Crystal  Symmetry  System  Method  Remark  Result
rhombohedral C3SiW8  R-3m  -  PBEsol  -  volume 13 A^3/atom
tetragonal BiGd4O4Sb  P4/mmm  -  HISS  -  net magnetization 2.8 Bohr magnetons per atom
orthorhombic AlO3Ti  Pnma  biaxially strained by +3% in the (001) plane  PET-OMat-S (machine-learned potential)  -  strain energy per atom 18.63 meV/atom; avg. in-plane stress (+ = tension) 9.977 GPa
orthorhombic Ni3O5Sr2  Immm  -  MACE-MPA-0 (machine-learned potential)  -  lowest optical phonon frequency at Γ (imaginary shown as negative) 61.20 cm⁻¹
C15 TaV2  Fd-3m  -  PBEsol  -  electronic DOS in a window of about ±0.2 eV centered on the Fermi energy 1.514 states/eV per atom
orthorhombic Co2Fe3Pd2  Imm2  -  MACE-MPA-0 (machine-learned potential)  -  lowest optical phonon frequency at Γ (imaginary shown as negative) 65.32 cm⁻¹
tetragonal F8Na2U  I4/mmm  biaxially strained by +1.2% in the (001) plane  DD-r2SCANH  -  theoretical energy gap 8.3 eV
monoclinic Co2Ge4Hf3  C2/m  -  PET-OMat-S (machine-learned potential)  without LO-TO splitting  maximum zone-center phonon frequency (no LO-TO splitting) 306 cm⁻¹
tetragonal LuP5Y4  I4/m  -  PET-OMat-S (machine-learned potential)  without LO-TO splitting  maximum zone-center phonon frequency (no LO-TO splitting) 285 cm⁻¹
SrCa3Cu4  P3m1  -  LDA  -  electronic DOS in a window of about ±0.2 eV centered on the Fermi energy 0.528 states/eV per atom
rhombohedral C4Nb2TaW  R3m  R3m ordering, 20% unlike pairs  r2SCAN+D3(BJ)  -  volume 11 A^3/atom
triclinic BSSe  P-1  -  LDA  doubtful: it includes the strain energy of another functional's geometry  ΔE_f -0.2 eV atom⁻¹